We ran SevenNet-0 (machine-learned potential) on ordered Hg$_{0.4}$Cd$_{0.6}$Se (R3m) and found that its heat of formation is -0.46 eV atom⁻¹.
When Hf$_{3}$SnS$_{7}$Se (P3m1) is calculated with DFT-LDA, the heat of formation is -1.36 eV atom⁻¹.
We ran DFT (r2SCAN) on Hf$_{2}$CrSi$_{2}$ (C2/m) (remark: doubtful: it includes the strain energy of another functional's geometry) and found that its heat of formation is -0.63 eV atom⁻¹.
When LaTaO$_{4}$ (lanthanum tantalate) (P$\bar{4}$m2) is calculated with DFT (r2SCAN), the heat of formation is -3.21 eV atom⁻¹.
When Ba2AuIn7 (P-4m2) is calculated with DFT (r2SCAN), the heat of formation is -0.53 eV atom⁻¹.
We ran DFT (PBEsol) on NdPd2Pb2 (I4/mmm) (remark: not the ground state; doubtful: the run may have ended in a false, metastable or unconverged electronic or spin state) and found that its heat of formation is -0.34 eV atom⁻¹.
When Lu$_{5}$Se$_{4}$O (I4/mmm) is calculated with SOGGA11, the heat of formation is -1.75 eV atom⁻¹.
When C6HBr2N3O6 (C2) is calculated with r2SCAN+D3(BJ), the heat of formation is -0.06 eV atom⁻¹.
When In$_{2}$ScN$_{3}$ (P3m1) is calculated with DFT-LDA (remark: doubtful: it includes the strain energy of another functional's geometry), the heat of formation is -0.80 eV atom⁻¹.
When Al$_{4}$Fe$_{2}$IrRh (P4/mmm) is calculated with PET-OMat-S (machine-learned potential), the heat of formation is -0.67 eV atom⁻¹.
When LiLu$_{2}$NbO$_{6}$ (P2$_{1}$/c) is calculated with WC (remark: doubtful: it includes the strain energy of another functional's geometry), the heat of formation is -3.27 eV atom⁻¹.
When Sr$_{2}$PtAuZn$_{12}$ (I4/mmm) is calculated with DFT (r2SCAN), the heat of formation is -0.25 eV atom⁻¹.
We ran OFR2 on CuPbSiP$_{3}$ (Cm) (remark: doubtful: it includes the strain energy of another functional's geometry) and found that its heat of formation is -0.01 eV atom⁻¹.
We ran PET-MAD-S 1.6 (machine-learned potential) on BaSrAgP (F-43m) and found that its heat of formation is -0.76 eV atom⁻¹.
We ran RPA@r2SCAN on YAgTe$_{2}$ (P$\bar{3}$m1) and found that its heat of formation is -1.08 eV atom⁻¹.
When Ag$_{2}$CuInS$_{4}$ (Aem2) is calculated with PET-OMat-S (machine-learned potential), the heat of formation is -0.22 eV atom⁻¹.
We ran PET-MAD-S 1.6 (machine-learned potential) on Y2Sn (P4/nmm) and found that its heat of formation is -0.72 eV atom⁻¹.
When ordered Zn$_{0.75}$Cd$_{0.25}$Se (Cm) is calculated with DFT (r2SCAN), the heat of formation is -0.81 eV atom⁻¹.
We ran AM05 on WPd3Rh5 (Imm2) (remark: doubtful: it includes the strain energy of another functional's geometry) and found that its heat of formation is -0.08 eV atom⁻¹.
When Ba2SrAl2SnO9 (P-3m1) is calculated with MACE-MPA-0 (machine-learned potential), the heat of formation is -2.56 eV atom⁻¹.
We ran hybrid DFT (HSE06) on Ba$_{2}$PtAl (R3m) and found that its heat of formation is -0.66 eV atom⁻¹.
When ordered Ca$_{0.5}$Ba$_{0.5}$PTe$_{1.5}$Se$_{1.5}$ (P1) is calculated with PET-MAD-S 1.6+D3(BJ) (machine-learned potential), the heat of formation is -0.92 eV atom⁻¹.
We ran PET-MAD-S 1.6+D3(BJ) (machine-learned potential) on ordered Mg$_{0.25}$Zn$_{0.75}$Se$_{0.25}$Te$_{0.75}$ (R3m) and found that its heat of formation is -0.78 eV atom⁻¹.
When MgGaAlSe2TeS (P1) is calculated with DFT (PBEsol), the heat of formation is -0.79 eV atom⁻¹.
We ran hybrid DFT (HSE06) on La$_{3}$Pd$_{2}$O$_{7}$ (I4/mmm) (remark: doubtful: it includes the strain energy of another functional's geometry) and found that its heat of formation is -2.14 eV atom⁻¹.
We ran SCAN on Al$_{3}$B$_{5}$N$_{5}$As$_{3}$ (P3m1) (remark: doubtful: it includes the strain energy of another functional's geometry) and found that its heat of formation is -0.16 eV atom⁻¹.
We ran DFT (r2SCAN) on Gd$_{2}$Fe$_{2}$O$_{3}$Se$_{2}$ (I4/mmm) and found that its heat of formation is -2.20 eV atom⁻¹.
When MgCdBe2Te4 (P3m1) is calculated with r2SCAN+D3(BJ) (remark: doubtful: it includes the strain energy of another functional's geometry), the heat of formation is -0.52 eV atom⁻¹.
When Re2 S1 Se1 Te2 (R3m, #160) is calculated with DFT-LDA (remark: doubtful: it includes the strain energy of another functional's geometry), the heat of formation is -0.03 eV atom⁻¹.
We ran DFT-LDA on Ga$_{7}$As$_{4}$Sb$_{3}$ (R3) and found that its heat of formation is -0.23 eV atom⁻¹.
When Na$_{3}$SbF$_{6}$ (R3) is calculated with SevenNet-l3i5 (machine-learned potential), the heat of formation is -2.65 eV atom⁻¹.
We ran r2SCAN-L on W3B4 (Immm) (remark: doubtful: it includes the strain energy of another functional's geometry) and found that its heat of formation is -0.19 eV atom⁻¹.